[r2SCAN meta-GGA] LaTh2CuAs4 (I-42d): G = 42 GPa, elastic modulus (E) = 109 GPa
[Boltzmann equation in PET-MAD, on a structure that the potential relaxed and DFT didn't] CsGaSi7Te12 (P1), temperature: 300: orientationally averaged κph at T = 300 K from the BTE with MLIP force constants = 0.22 W/(m·K), maximum directional lattice thermal conductivity κ_lat at T = 300 K (BTE with MLIP force constants) = 0.24 W/(m·K), κL along the lowest-κ direction at 300 K (MLIP, BTE) = 0.20 W/(m·K), κL,max/κL,min at 300 K (MLIP, BTE) = 1.22, average isotopically pure lattice thermal conductivity at 300 K (BTE, machine-learning potential) = 0.22 W/(m·K), MLIP-predicted mean relative line width of the phonon modes at 300 K from the Peierls-Boltzmann equation = 4.24 %